Computed values

Crystal & Symmetry & Theory & Result \\
\hline
NH4BAsO4F & Cc & r2SCAN+rVV10 & field gradient Vzz (N) 0.49 ×10²¹ V/m²; field gradient's asymmetry (N) 0.96; quadrupole coupling size (N) 0.242 MHz; highest NQR line (N) 0.240 MHz; field gradient Vzz (B) 0.076 ×10²¹ V/m²; field gradient's asymmetry (B) 0.97 \\
OsC3O3Cl2 & C2/m & r2SCAN+rVV10 & electron density of states mass 3.9 m_e; effective density of conduction states at 300 K 1.9e+20 per cm³; distance to the next conduction band 0.59 eV; hole mass 6.6 m_e; hole density of states mass 8.6 m_e; effective density of valence states at 300 K 6.4e+20 per cm³ \\
Ba4Mn3ScO12 & R-3m, No. 166 & HSE06 & sizes of the largest moments within atomic spheres (Mn) 2.56 μB; sizes of the largest moments within atomic spheres (O) 0.14 μB \\
HfZrC & C2/m, No. 12 & r2SCAN & electrons per atom (filled shells, Hf 5d) 2.8; band centre from the Fermi level (filled shells, Hf 5d) -2.22 eV; electrons per atom (filled shells, Zr 4d) 2.9; band centre from the Fermi level (filled shells, Zr 4d) -2.07 eV; electrons per atom (filled shells, C 2p) 3.3; band centre from the Fermi level (filled shells, C 2p) -3.29 eV \\
ordered K0.5Na0.5CoBr4 & P1, No. 1 & r2SCAN+U+rVV10 shifted to the HSE06 gap & computed onset above band gap 0.01 eV; onset of direct absorption at 10 per μm 2.33 eV; direct absorption at 589 nm 1.3 per μm; efficiency of an ideal solar cell 0.5 μm thick by direct absorption 20.5 % \\
Sc2AuS & Cmcm, No. 63 & r2SCAN & permittivity at 633 nm (ε1) -2.7; permittivity at 633 nm (ε2) 11 \\
YBS3 & P2_1/c, No. 14 & r2SCAN & mean Bader charge (Y) 2.07 e; mean Bader charge (B) 1.76 e; mean Bader charge (S) -1.28 e \\
AgSbOSe & P4/nmm, No. 129 & r2SCAN & energy of formation -0.58 eV/atom \\
Mn2Ni9As & P4/mmm, No. 123 & r2SCAN & interband ε2 (3 eV) 16; interband ε2 (5 eV) 6.5 \\
YPd4CuIn2 & R-3m, No. 166 & r2SCAN & states at the Fermi level per eV per atom of its element (Y 4d) 0.52; states at the Fermi level per eV per atom of its element (Pd 4d) 0.23; states at the Fermi level per eV per atom of its element (Cu 3d) 0.12; states at the Fermi level per eV per atom of its element (In 5s) 0.071; states at the Fermi level per eV per atom of its element (In 5p) 0.49 \\
TiCrPt6 & P4/mmm, No. 123 & r2SCAN & interband ε2 (0.5 eV) 72; interband ε2 (0.75 eV) 51; interband ε2 (1 eV) 37; interband ε2 (1.25 eV) 50; interband ε2 (1.5 eV) 45; interband ε2 (2 eV) 31 \\
SmNiGe2 & Cmcm & r2SCAN & field gradient Vzz (Ni) -0.88 ×10²¹ V/m²; field gradient's asymmetry (Ni) 0.90; quadrupole coupling size (Ni) 3.43 MHz; highest NQR line (Ni) 1.94 MHz \\
C10H8O4 & C2/c & r2SCAN+rVV10 & distance to the next valence band 0.00 eV \\
CsNaAgH3 & P21/m & r2SCAN & mean electron mass 0.59 m_e \\
V4GaAl3 & C2/m & r2SCAN & nearest neighbours (V–Al) 2.67 Å; nearest neighbours (V–Ga) 2.67 Å \\
La8PtIn2 & C2/m, No. 12 & r2SCAN & unscreened plasma energy of free electrons 2.19 eV; least unscreened plasma energy over polarisations 1.75 eV; lowest plasmon 11.17 eV; plasmonic quality −ε1/ε2 at 633 nm 0.28; sunlight absorbed by an opaque piece 37 %; daylight through a 10 nm film 20 % \\